r²SCAN+rVV10 predicts that wurtzite ZnS with Cd on 8.33% of the cation sites (stress-free, one quasi-random Zn44Cd4S48 cell, single domain) has a frozen-ion piezoelectric stress coefficient e33 of -0.72 C/m², an e33 − e33^(0), with e33^(0) the clamped-ion term of 0.96 C/m² and an unrelaxed-ion elastic constant C33 of 182 GPa. r²SCAN on r²SCAN+rVV10 geometries gives a free-standing (101) slab of tetragonal (P42/nmc) Hf$_{0.5}$Zr$_{0.5}$O$_2$ with 6 cation layers (indexed on a 3.6 × 3.6 × 5.2 Å cell, Hf and Zr in alternate planes, bare, doped with 1 Ta for Hf and 1 N for O per 45 Å² cell, dopants in the second cation layer) (remark: not checked against measurements; the doped film is only metastable) a solution energy, taking up monoclinic TaON and giving off monoclinic HfO$_2$ of 0.152 eV per Ta and a doping-induced change in the vacuum level difference (dopant-side surface minus opposite surface) of -1.11 eV. r²SCAN+rVV10 predicts that initially bare GaAs(110), after adsorbing 4.4 HBr per nm² (1.35 nm² cell) (remark: from a provisional projection) has a mean Br-Ga ICOHP for added Br bonded to 1 Ga of -6.19 eV and a mean bromine–gallium bond order (ICOBI) for added bromine bound to 1 Ga of 0.93. DD-PBE0 on HSE06 geometries predicts that the $\mathrm{Si_{Zr}}$-$\mathrm{V_{O}}$ associate in monoclinic zirconium(IV) oxide (P2$_1$/c, no. 14) (charge +1, spin 1/2, on the O site with 3 Zr at a mean 2.09 Å, about C1 symmetry, nucleus: Si with 4 O at 1.66 to 1.70 Å, part of the defect, 3.36 Å from the atom with the most spin) (remark: this charge is never the stable one; the isotropic part lacks core polarization) has an A$_{iso}$(²⁹Si) of -4.35 MHz and a ²⁹Si anisotropic hyperfine parameter b (with A∥ = a + 2b) of -0.29 MHz. DFT-HSE06 gives the $\mathrm{Mg_{Hf}}$-$\mathrm{W_{Hf}}$ associate in monoclinic hafnium(IV) oxide (P2$_1$/c, no. 14) (lowest formation energy configuration for each q) (remark: not checked against measurements) an Ω$_{rel}$ for q = -2 with E$_F$ at the valence-band maximum of -1.3 Å3 and a defect relaxation volume in charge state -2 at E$_F$ = E$_{CBM}$ of -1.4 Å3. rev-vdW-DF2 predicts that atomic Cl adsorbed on Si-terminated tetragonal WSi2(112) precovered with 14.5 O per nm² (1.24 nm² cell) (remark: this method missed its lab check on clean surfaces; the surface itself rearranges; the layer rearranges into a higher form than its reference, and a lower one may exist; the layer has a lower arrangement that the search missed; may include a further rebuilding of the surface) has an adsorbate binding energy (negative = attractive) of -3.92 eV and a coverage-induced change in adsorption energy from the clean surface (positive if weaker) of -0.10 eV. r²SCAN+rVV10 + transition-state theory with a kT/h prefactor predicts that an N dangling bond (backed by two Si) near the interface of Si3N4 on the polar faces of Al0.25Ga0.75N (4.8 Å into the amorphous Si3N4 from interface 2, the N face, (000-1), of Al0.25Ga0.75N against Si3N4, total charge 0, reaction: N-H + H′2 → N-H′ + HH′) (remark: one path at one site in one model; more than one step, with one saddle converged; HSE06 and r2SCAN have different tops; not checked against measurements) has a log10 of the ZPE-corrected forward rate constant in s⁻¹ at 125 °C of -6.9, a log10 of the ZPE-corrected forward rate constant in s⁻¹ at 400 °C of 1.4, a zero-point-corrected log10 of the reverse reaction rate in s⁻¹ at 125 °C of -6.9 and a zero-point-corrected log10 of the reverse reaction rate in s⁻¹ at 400 °C of 1.4. DFT-r2SCAN gives a Zn atom (bonded to 4 O; 2.83 Å from the defect) at interstitial H (charge -1; as a hydroxyl; nearest metals Ga at 2.4 Å, Ga at 2.6 Å, Zn at 2.6 Å, Zn at 2.8 Å and Zn at 3.0 Å) in amorphous GaZnO_x (Ga/Zn = 1/2) (remark: not checked against measurements; a learned potential made the glass; metals trap two of the electrons, and in HSE06 such forms are almost never as stable as charge +1; without the cell's charged background, about 0.2 eV higher per unit of positive charge; with the core hole its sign may differ) a Zn 1s XPS binding energy shift (initial-state approximation) referenced to the mean of all Zn sites in the defect-free film of 0.12 eV and a Zn 1s BE shift (initial state only, same atom, defective minus pristine) of 0.15 eV. rev-vdW-DF2//r²SCAN+rVV10 gives HNMe2 adsorbed on Si(111), with one F on each top Si atom (associative (non-dissociative) adsorption at 0.87 nm⁻²) (remark: not checked against measurements; an idealized termination) an electronic adsorption energy ΔE$_{ads}$, exothermic negative of -0.59 eV. r²SCAN-D4/SMD//B3LYP-D4 with no outer waters predicts that the aqueous conversion of [TiCl2(OH)2(H2O)2]⁻ (distorted octahedral, doublet) to [TiCl2(OH)2(H2O)]⁻ (trigonal bipyramidal, doublet) (reaction balanced with liquid water) (remark: not checked against measurements) has a standard Gibbs free energy change at 25 °C of -1.6 kJ mol⁻¹. DFT-r2SCAN predicts that an In atom (bonded to 6 O; 3.67 Å from the defect) at interstitial H (charge -1; as a hydroxyl; nearest metals Zn at 2.2 Å, In at 2.3 Å, In at 2.6 Å, In at 2.8 Å and In at 3.4 Å) in amorphous In-Zn oxide (In:Zn = 5:1) (remark: such values missed their lab check, which had only other elements; a learned potential made the glass; it may ionize in a larger cell; metals trap two of the electrons, and in HSE06 such forms are almost never as stable as charge +1) has a C_Q(¹¹⁵In) of 152 MHz and an EFG asymmetry parameter η of 0.11. ωB97M-V/SMD//B3LYP-D4 gives NH$_4$⁺-assisted cleavage by F⁻ of the Si–N bond in a Si(CH$_3$)$_3$-NHSiH$_3$ cluster representing SiCN in water (extra explicit H2O: 3, etchant: 1 mol/L, preassociated, mechanism: associative) (remark: this method missed its lab check) a ΔE$_{elec}$ of the reactant complex vs. separated reactants of -33.7 kJ mol⁻¹, an electronic energy ΔE of the first TS (formation of the silicon-fluorine bond) with the isolated reactants as zero of 21.2 kJ mol⁻¹, an adduct-intermediate electronic energy measured from the reactants at infinite separation of -0.7 kJ mol⁻¹, an electronic energy of the second transition state (Si–N bond breaking) with respect to the isolated reactants of 5.0 kJ mol⁻¹ and an electronic energy of the post-reactive complex measured from the reactants at infinite separation of -45.7 kJ mol⁻¹. HSE06 on r²SCAN geometries predicts that an O atom (bonded to 3 In and 1 Zn; 2.60 Å from the defect) at an O vacancy (charge +2; the missing O was bonded to 1 In, 2 Ga and 1 Zn; nearest metals In at 2.0 Å, Ga at 2.0 Å, Zn at 2.2 Å, Ga at 2.4 Å and Ga at 3.4 Å) in a-InGaZnO (In:Ga:Zn = 2:3:1) (remark: such values missed their lab check; a learned potential made the glass; includes a lasting rearrangement of the glass) has a nuclear quadrupole coupling constant C_Q of ¹⁷O of 3.70 MHz. r²SCAN+rVV10 gives 6-atom Bi cluster on the Ag(111) surface (lowest-energy 3D or upright configuration) a min. d(Bi–Bi), intracluster of 2.94 Å, a shortest adsorbate–Ag(surface) distance of 2.97 Å, a Σq_Bader over the cluster atoms of 0.35 e, a net Hirshfeld spin moment of the cluster of 0.0 Bohr magnetons and a binding energy of the cluster to the surface, relative to the free cluster in the same frozen geometry (positive if bound) of 4.13 eV. ωB97M-V/SMD//B3LYP-D4 predicts that In–P bond oxidation in In(OH)$_2$(H$_2$O)-PH$_2$ (InP cluster model) by aqueous H$_2$O$_2$ (6 additional explicit water molecules, 1 M etchant, stepwise oxidation) (remark: this method missed its lab check; includes the metal's uptake of water; the metal may hold too few waters) has a ΔE$_{elec}$ of the reactant complex vs. separated reactants of -94.7 kJ mol⁻¹, an E$_{elec}$ rel. to isolated reactants (TS1, In-O formation, 2 × H transfer) of -48.4 kJ mol⁻¹, an electronic energy of the intermediate (bond intact, new non-water ligand on the metal) relative to separated reactants of -78.7 kJ mol⁻¹ and an electronic energy of the post-reactive complex measured from the reactants at infinite separation of -411.4 kJ mol⁻¹. DFT-r2SCAN gives a suspended 1.18 nm diameter [2-1-10]-oriented nanowire of intermetallic Pt$_2$Al$_3$ (P-3m1, no. 164) (29 atoms per unit cell, composition Al$_{17}$Pt$_{12}$) (remark: this method missed its lab check on elements' work functions; partly reconstructed from the ideal cut) a work function of 4.26 eV. harmonic transition-state theory on RPBE//rev-vdW-DF2 gives the reaction TiCl4* → TiCl3* + Cl* on Al-terminated γ-TiAl(110) precovered with 17.5 Al per nm² (surface cell area 1.37 nm²) (remark: DFT didn't follow the whole path; may be too fast, as any rise to the separated fragments isn't counted; the reactant is unbound in this method, so this means little) a log₁₀ of the forward rate constant k$_f$ (s⁻¹) at 200 °C of 11.3, a log₁₀ of the forward rate constant k$_f$ (s⁻¹) at 300 °C of 11.6 and a log₁₀ of the forward rate constant k$_f$ (s⁻¹) at 400 °C of 11.7. DD-r²SCAN gives $\mathrm{N_{O}}$ in ordered Hf$_{0.5}$Zr$_{0.5}$O$_2$ (Pc, no. 7) (O position, neighbour shell 2 Hf + 2 Zr averaging 2.19 Å, spin moment 1 μB at q = 0, 0 μB at q = -1, metastable at q = 0) (remark: one charge is never the lowest (negative U); the host also self-traps holes; such values missed their lab check) a classical (Franck-Condon) emission energy for radiative hole capture at charge -1 of 0.77 eV and a vertical photoionization energy for hole emission from charge state 0 of 3.27 eV. HISS gives a missing silicon atom with added H near the interface of amorphous SiO$_2$ on amorphous InGaZnO$_4$ (d$_{int}$ = 1.8 Å (in a-SiO$_2$, from interface #1)) (remark: one site in one model; includes a wider rearrangement of the stack; not checked against measurements) a H binding energy at fixed charge state q = +1 (free-atom reference, positive = bound) of 5.63 eV, a H binding energy at fixed charge state q = 0 (free-atom reference, positive = bound) of 4.67 eV, a H binding energy at fixed charge state q = -1 (free-atom reference, positive = bound) of 5.19 eV and a dissociation energy for release of a free H atom, E$_F$ at midgap of a-InGaZnO$_4$ of 5.63 eV. PBE0-D3(BJ)/SMD//B3LYP-D4 gives the aqueous cleavage of the Si-N bond of SiF3-N(SiH3)2 (a cluster model of silicon nitride) by HF (no further explicit waters, etchant at 1 mol/L, associative path) (remark: this method missed its lab check; ωB97M-V's Si-N barriers are far below those from measured etch rates) an overall free-energy barrier ΔG‡ (25 °C, largest climb from the reactants or any earlier minimum) of 93.2 kJ mol⁻¹ and a log10 k (Eyring, per bond, k in s⁻¹, 25 °C, 1 M etchant) of -3.5. G0W0@ωB97X-D3(BJ)//ωB97X-D3(BJ) predicts that gaseous EtCOMe (name: 2-butanone) has an electron binding energy of occupied level 1, numbered downward from the highest with degenerate levels taken together of 9.8 eV, an electron binding energy of occupied level 2, numbered downward from the highest with degenerate levels taken together of 12.6 eV, an electron binding energy of occupied level 3, numbered downward from the highest with degenerate levels taken together of 13.2 eV, an electron binding energy of occupied level 4, numbered downward from the highest with degenerate levels taken together of 14.5 eV, an electron binding energy of occupied level 5, numbered downward from the highest with degenerate levels taken together of 15.0 eV and an electron binding energy of occupied level 6, numbered downward from the highest with degenerate levels taken together of 15.4 eV. RPBE on rescaled r²SCAN geometries gives F at a vacancy trap on the C sublattice of molybdenum monocarbide (P-6m2, no. 187) (F coordinated by 6 Mo and 8 C, vacancy formation energy included, F from HF releasing H$_2$, removed C referenced to elemental C) (remark: not checked against measurements) a heat of solution without zero-point correction of 2.77 eV and an E$_{sol}$ incl. r2SCAN ZPE of 2.73 eV. DFT (LDA) predicts that Zr-doped Sr$_5$Ti$_4$O$_{13}$ (Ruddlesden-Popper phase, 2 Ti replaced per 2 formula units) (lowest arrangement found, stress-free, space group Cc, the ideal Ruddlesden-Popper cell's axes a ≤ b) (remark: not checked against measurements; the cell is polar, so this may be a frozen ferroelectric's response; includes local shifts around the defects) has an ionic polarization calculated from formal charges of 2.7 μC cm⁻². RPBE//rev-vdW-DF2 gives the reaction Al(acac)Cl* → AlCl* + acac* on Al-terminated NiAl(100) (acac: acetylacetonate) (remark: the saddle has no imaginary mode on a rigid slab) an intrinsic activation energy of the surface step, from the adsorbed reactant of 0.77 eV. DFT-r2SCAN gives the $\mathrm{Li_{Zn}}$-$\mathrm{Si_{Zn}}$ associate in wurtzite zinc monoxide (P6$_3$mc, no. 186) (charge +1, Cs symmetry, local vibrational mode: the highest of 8 found about its light atoms, mainly a stretch of O-Si) (remark: its lab check passed, but had no case like this; further local modes may be missing) a harmonic wavenumber of 872 cm⁻¹, a harmonic LVM frequency ω with ³⁰Si instead of ²⁸Si as the defect Si atom of 859 cm⁻¹ and a harmonic vibrational frequency with ¹⁸O substituted for ¹⁶O at an O site 1.64 Å from the defect Si atom of 850 cm⁻¹. PBE0-D3(BJ)/SMD//B3LYP-D4 gives the aqueous cleavage of the Si-O bond of Si(OSiH3)(OH)F-OSiH3 (a cluster model of SiO2) by H2PO4⁻ (3 further explicit waters, etchant at 1 mol/L, an alternative to the lowest path found, associative path) (remark: this method missed its lab check) an overall free-energy barrier ΔG‡ (25 °C, largest climb from the reactants or any earlier minimum) of 52.1 kJ mol⁻¹. r²SCAN ΔSCF on r²SCAN+rVV10 geometries predicts that an I atom (bonded to Si, and to Mg of the surface; one of 2 alike) of intact adsorbed SiH2I2 on bare MgO(100) (coverage 0.71 per nm²) (remark: its lab check passed, but had no case like this) has a BE(I 3d5/2) relative to E$_{vac}$ of the surface prior to adsorption (single-line experimental calibration) of 623.88 eV. harmonic transition-state theory on optB88-vdW//rev-vdW-DF2 predicts that HfBr$_4$(a) → HfBr$_3$(a) + Br(a) on HfN(100)-Hf/N (remark: the same calculation in rev-vdW-DF2 missed its lab check on barriers) has a log₁₀ of the forward rate constant k$_f$ (s⁻¹) at 200 °C of 3.0, a log₁₀ of the forward rate constant k$_f$ (s⁻¹) at 300 °C of 4.7, a log₁₀ of the forward rate constant k$_f$ (s⁻¹) at 400 °C of 5.9, a lg(k$_{rev}$/s⁻¹) at 300 °C, site-normalised, unit coverages of 9.3 and a log10 of the reaction probability per gas-surface collision at 300 °C of 0.0. rev-vdW-DF2 gives the band of the bend of OH bonded to two Al (the highest in wavenumber of 4 such; one mode per cell) at the reacting site after the step O-H* + Si(nPr)Cl3 → O-Si(nPr)Cl2* + HCl on hydroxylated α-Al$_2$O$_3$(0001) with a bridging OH density of 15.3 nm⁻² (cell area 1.4 nm²) (remark: not checked against measurements; the product may have lower forms) an I$_{IR}$ per cell (E ⊥ surface) of 2.5 km/mol. PBEsol ΔSCF on r²SCAN+rVV10 geometries gives a surface Ir atom (bonded to 9 Ir, and to Nb of the adsorbate; level with the adsorbate-free surface's top heavy atom) beside intact adsorbed NbCl5 on adsorbate-free Ir (111) facet (0.98 nm⁻² coverage) (remark: its lab check passed, but had no case like this) an Ir 4f7/2 core-level binding energy (CLBE, Fermi-level reference, aligned to one measured peak) of 60.51 eV and an Ir 4f7/2 binding energy shift relative to the substrate peak of -0.30 eV. PBEsol on HSE06 geometries gives an O vacancy (charge 0; 3.0 Å into the amorphous Al2O3 from the interface; nearest its centre are Al at 1.6 Å, Al at 1.8 Å and Al at 2.1 Å) in a stack of amorphous ZrO$_2$ on an amorphous Al$_2$O$_3$ substrate (remark: atoms' shifts narrowly missed their lab check; one small model of the interface) a defect-induced initial-state O 1s core-level shift for one atom 3.3 Å from the defect center of -0.17 eV, a defect-induced initial-state Al 2p core-level shift for one atom 3.3 Å from the defect center of 0.04 eV, a defect-induced initial-state O 1s core-level shift for one atom 3.4 Å from the defect center of 0.00 eV and a defect-induced initial-state Al 2p core-level shift for one atom 3.4 Å from the defect center of 0.02 eV. r²SCAN+rVV10 predicts that one He atom on free-standing graphene with a divacancy rebuilt as three pentagons and three heptagons (at the saddle point for passage through the sheet) has a distance along the surface normal from the sheet mid-plane of 0.00 Å, a lateral distance from the defect center of 1.81 Å, an AIM atomic charge q(He) of -0.07 e, a shortest distance between the guest He and the C atoms of the sheet of 1.66 Å, an average in-plane displacement of the opening's nearest atoms away from the guest of 0.07 Å and a maximum displacement d$_{max}$ of any atom in the sheet of 0.10 Å.